| Crystal | Space group | Theory | Width of hyperbolic range [eV] | Mean interband ε2 from 800 to 2500 nm |
|---|---|---|---|---|
| Sr2CaRh4Sn3 | P-4m2 | r²SCAN | 0.00 | 34 |
| La2Zn3Ga4Sn | P-4m2, No. 115 | r²SCAN | 0.00 | 49 |
| HfNbS4 | C2/m, No. 12 | r²SCAN+rVV10 | 0.66 | 2.1 |
| CaIn5 | Cmmm, No. 65 | r²SCAN | 0.00 | 77 |
| Y3NiCu3 | C2/m, No. 12 | r²SCAN | 0.00 | 40 |
| LaY3Cu2 | P4/mmm, No. 123 | r²SCAN | 0.00 | 38 |
| SrPdAgIn | R3m | r²SCAN | 0.00 | 15 |
| SrNi3Zn9 | C2/m, No. 12 | r²SCAN | 0.00 | 45 |
| PdGa6Ge2 | P-62m, No. 189 | r²SCAN | 0.00 | 89 |
| Ca5Pt3 | P63/mcm, No. 193 | r²SCAN | 0.00 | 33 |
| Rh18Zn11B8 | P4/mbm, No. 127 | r²SCAN | 0.00 | 34 |
| Pt2GeSi2 | P21/m, No. 11 | r²SCAN | 0.00 | 33 |
| La2Pd2SiAs | P-6m2, No. 187 | r²SCAN | 0.09 | 25 |
| La2Cu3Zn2 | C2/m, No. 12 | r²SCAN | 0.00 | 49 |
| Mg4IrAg3 | P4/mmm | r²SCAN | 0.00 | 40 |
| TbGa6 | P4/nbm, No. 125 | r²SCAN | 0.00 | 41 |